Calculations on Co-doped Σ7 (321)[1̄11] symmetric tilt grain boundary in fcc Rh (substituting on the most compressed Rh site, one solute atom per 0.81 nm²) with DFT-r2SCAN (remark: this method missed its lab check) yield an impurity segregation energy with respect to the substitutional position in bulk Rh (negative = attractive) of -0.07 eV.